crystal  case  method  remark  electronic adsorption energy ΔE_ads, exothermic negative [eV]
GeH2/α-cristobalite SiO2(101), single-silanol density 4.9 nm⁻²  not dissociated, surface concentration 0.61E14 cm-2  ωB97M-V//r²SCAN+rVV10  the same calculation in r2SCAN+rVV10 missed its lab check; at best metastable, as a reacted form is lower in r2SCAN+rVV10  -0.83
acetic acid adsorbed on hydroxylated monoclinic HfO2(-111), with 2.3 terminal OH, 2.3 bridging OH and 2.3 H2O per nm²  not dissociated, surface concentration 0.76E14 cm-2  r²SCAN+rVV10  not checked against measurements; at best metastable, as a reacted form is lower in r2SCAN+rVV10  -1.52